Simulation summary

GGA-PBEsol gives rhombohedral ordered Ta₀.₂₅Nb₁.₇₅O₃ (R3, rhombohedral) (remark: doubtful: the gap is so narrow that the bands may be inverted) a hole mass (harmonic mean over directions) of 2.202 m_e.